Formula & System & Method & Remark & Result \\
\hline
the gas-phase ion-pair formation e⁻ + SnH3(SiH3) → SnH2(SiH3)⁺ + H⁻ + e⁻ & - & B2GP-PLYP-D3(BJ)//ωB97X-D3(BJ) & not checked against measurements & 0 K thermochemical threshold energy 9.67 eV \\
Σ33 (441)/[1$\bar{1}$0] symmetric tilt boundary of bcc-W & - & r2SCAN & this method missed its lab check & grain boundary energy per unit area 2.606 J m⁻²; interfacial excess volume per unit area 0.30 Å \\
otherwise H-covered Si(001)-2×1 & reaction SiH3CH3(g) → SiH2CH3* + H* (dissociative adsorption) at the two atoms of one dimer (bare Si and bare Si), 2.36 nm² cell & transition-state theory on HSE06-D3(BJ)//r2SCAN+rVV10 with a CCSD(T) cluster correction & r2SCAN+rVV10 missed its lab check on barriers & log10 of the number of barrier crossings per second per free site from the gas at 1 Torr, 400 °C 1.7; log10 of the number of barrier crossings per second per free site from the gas at 1 Torr, 600 °C 1.7; log10 of the number of barrier crossings per second per free site from the gas at 1 Torr, 800 °C 1.8; log10 of the number of barrier crossings per second per free site from the gas at 1 Torr, 1000 °C 1.8; base-10 logarithm of the rate constant (s⁻¹) at 400 °C, with the adsorbed state as the initial state 9.6; base-10 logarithm of the rate constant (s⁻¹) at 600 °C, with the adsorbed state as the initial state 10.1 \\
In-doped polar orthorhombic ZrO$_2$ (Pca2₁) with In on 6.25% of cation sites and charge-compensating vacancies on 1.56% of O sites & Zr$_{30}$In$_2$O$_{63}$ SQS (one configuration), (001) film, in-plane strain -2% biaxial, single domain, long axis labelled 1, polarization axis labelled 3 with its sense taken from the fluorite parent & r2SCAN+rVV10 & not checked against measurements; functionals disagree widely & piezoelectric constant e$_{33}$ -0.72 C m⁻² \\
Ni(CH$_2$CHCH$_2$)* + H* → Ni* + CH$_3$CHCH$_2$* on Ni/Si-terminated NiSi(111) & - & optB88-vdW//rev-vdW-DF2 & this method puts whole depositions too far uphill & ΔE$_{rxn}$ (species adsorbed separately) 0.00 eV \\
O vacancy filled by one H in amorphous In-Ga-Zn oxide, In:Ga:Zn atomic ratio 4:2:3 & q = +1, H–Ga = 1.73 Å, H–In = 1.97 Å, nearest O at 2.65 Å from H & r2SCAN & a learned potential made the glass; this method's wavenumbers just missed their lab check & highest harmonic vibrational frequency of H 1491 cm-1; Bader charge of H -0.50 e \\
the gas-phase ion-pair formation e⁻ + IrMeF3 → IrMeF2⁺ + F⁻ + e⁻ & - & ωB97M-V//ωB97X-D3(BJ) & not checked against measurements; a ground state's spin is unsure & 0 K thermochemical threshold energy 9.24 eV \\
AlHBr$_2$/Al$_3$Ti(110) (Al-terminated) & - & detailed balance with unit sticking on rev-vdW-DF2 & this method missed its lab check on binding energies & log10 k$_{des}$(200 °C) in s⁻¹ -4.6; log10 k$_{des}$(300 °C) in s⁻¹ -0.9; log10 k$_{des}$(400 °C) in s⁻¹ 1.7 \\